First-principles data

Formula	Symmetry	System	Functional	Remark	Result
Ni1 Si2	Fm-3m, #225	ε_[111] = +1%, uniaxial	GGA-PBE	-	mean density of states in a window of roughly ±0.2 eV centred on EF 0.306 states/eV per atom; avg. Fermi velocity vF 6.796 10⁵ m/s; energy relative to the unstrained structure 0.780 meV per atom; tension-positive uniaxial stress 1.917 GPa
Au1 Co1 H4 O4	P-1, #2	-	rVV10	doubtful	mean density of states in a window of roughly ±0.2 eV centred on EF 0.246 states/eV per atom; spin polarization around the Fermi energy -48.98 %
Mo2 N3 Nb1	Immm, #71	-	WC	-	mean density of states in a window of roughly ±0.2 eV centred on EF 0.618 states/eV per atom
As1 Ga3 Sb2	P3m1, #156	-	RPBE	-	mean density of states in a window of roughly ±0.2 eV centred on EF 0.027 states/eV per atom
θ-Ni2Si	-	-	GGA-PBEsol	-	mean density of states in a window of roughly ±0.2 eV centred on EF 0.549 states/eV per atom
Cu1 O2 Sn1	P4mm, #99	ε_[001] = +3%, uniaxial	WC	-	mean density of states in a window of roughly ±0.2 eV centred on EF 0.423 states/eV per atom; avg. Fermi velocity vF 3.343 10⁵ m/s
Ge1 Nb1 Si1 Zr1	Pmm2, #25	under 12 GPa pressure	GGA-PBEsol	-	mean density of states in a window of roughly ±0.2 eV centred on EF 0.449 states/eV per atom
O3 Pb1 Pd2	Cmmm, #65	under 4 GPa pressure	GGA-PBEsol	-	mean density of states in a window of roughly ±0.2 eV centred on EF 0.647 states/eV per atom
C1 Nb1 Ta1	P3m1, #156	-	AM05	-	mean density of states in a window of roughly ±0.2 eV centred on EF 0.306 states/eV per atom; avg. Fermi velocity vF 3.455 10⁵ m/s
ScTiCu2	P4/mmm	-2.4% biaxial strain in the (001) plane	r²SCAN	-	mean density of states in a window of roughly ±0.2 eV centred on EF 0.807 states/eV per atom; avg. Fermi velocity vF 3.005 10⁵ m/s; spin polarization around the Fermi energy 23.25 %; highest spin magnetic moment among all atomic sites 0.484 μ_B
Nb1 Si4 V1	F222, #22	under 2.5 GPa pressure	DFT-LDA	-	mean density of states in a window of roughly ±0.2 eV centred on EF 0.419 states/eV per atom
Al2 C1 Ge1 Mg1	P3m1, #156	-	GGA-PBE	-	mean density of states in a window of roughly ±0.2 eV centred on EF 0.200 states/eV per atom